Calculated properties

compound  space group  method  K$_{0}$ [GPa]
V$_{4}$CrNi  P4/mmm, no. 123  HSE06  229